At the MACE-MPA-0 (machine-learned potential) level, Ca2SiGeO6 (#225) (remark: doubtful: the cell and its end members may not have kept one structure) shows an energy of mixing from CaSiO3 and CaGeO3 in the Pm-3m structure of 3.832 meV/atom.